Simulation summary

Task: estimate the r2SCAN result for LaAu₂Zn₃ [P6/mmm, #191].
Answer: phonon-induced electrical resistivity parallel to the basal plane at 300 K 42.23 μΩ-cm, ρc (phonon-limited, 300 K) 23.98 μΩ-cm, dimensionless electron–phonon coupling λel-ph 0.979 and conduction-electron mean free path at 300 K 4.350 nm